Simulation summary

When AsBa4Bi (Cmcm, No. 63) is calculated with rev-vdW-DF2, the atomic volume is 42.8 Å³ per atom.
We ran DFT (PBEsol) on the (11-20) surface of CdZnSSe (P3m1) (6.1 Å film) and found that its ⟨d_NN⟩ is 2.358 Å, its extent of the slab's atomic coordinates along the surface normal is 4.367 Å and its minimum interatomic distance is 2.241 Å.
When a neutral silicon-site vacancy (site 2 of 2) in GePd6Si2 (P3, No. 143) (27-atom supercell) is calculated with DFT (PBE), the average outward displacement of the defect's nearest neighbors is -0.044 Å and the largest host-atom relaxation distance is 0.199 Å.
When a neutral cadmium-site vacancy (11-fold site) in Au5Cd8 (I-43m, No. 217) (26-atom supercell) is calculated with DFT (PBE) (remark: doubtful), the electronic density of states near the Fermi level (within about 0.4 eV) is 0.307 states/eV per atom.
When the (010) surface of ZrTi3N4 (C2/m) (6.1 Å film) is calculated with DFT (PBEsol), the work function φ is 3.17 eV.
We ran DFT (PBE) on a sheet of HfZrSe3Te (Pm) (2 layers) (remark: doubtful) and found that its electronic density of states near the Fermi level (within about 0.2 eV) is 0.131 states/eV per atom.
We ran DFT (r2SCAN) on aluminum-site cadmium in AlAs2Ga2Sb (P3m1, No. 156) (sublattice concentration 1/4) and found that its calculated widest DOS gap near the Fermi level E_F is 0.294 eV and its calculated energy gap between occupied and unoccupied states is 0.000 eV.
We ran rev-vdW-DF2 on the (100) matlockite-type BrFPb surface (8.3 Å thick) and found that its E_vac − E_CBM is 3.24 eV.
When the (11-20) AlCu surface (P-6m2, No. 187) (11.0 Å thick) is calculated with DFT (PBE), the work function φ is 4.00 eV.
We ran HSE06@PBE on the (311) antifluorite sodium telluride surface (8.7 Å thick) and found that its ionisation energy is 4.40 eV.
We ran DFT (PBEsol) on ordered ZnSe0.75Te0.25 (Amm2, No. 38) and found that its a-axis lattice constant is 4.070 Å, its b-axis length is 8.135 Å, its length of lattice vector c is 11.49 Å, its crystal density is 5.467 g/cc, its ⟨d_NN⟩ is 2.464 Å and its average distance d_avg from Se to the 4 nearest atoms is 2.464 Å.
We ran DFT (PBE) on the (11-20) ordered Mg0.5Cd0.5S0.5Se0.5 surface (P3m1, No. 156) (6.3 Å thick) and found that its E_vac − E_CBM is 3.72 eV.
When Cu6BrF2I3 (P31m) is calculated with DFT (PBEsol), the highest zone-center phonon frequency of the computed cell is 331.4 1/cm.
When the (100) ordered GaAs0.8Sb0.2 surface (Imm2, No. 44) (4.1 Å thick) is calculated with PBE0@PBE, the ionisation energy is 5.86 eV.
When Ga2Al3PSb4 (R3m) is calculated with PET-OMat-S (machine-learned potential), the Voigt–Reuss–Hill shear modulus is 30.28 GPa, the VRH-averaged elastic modulus E is 75.99 GPa, the c11 is 95.74 GPa, the c12 is 31.33 GPa, the c13 is 26.14 GPa and the c33 is 105.9 GPa.
When MgCdCl4 (P2/c) is calculated with DFT (LDA), the conduction-band effective mass is 0.42 m_0.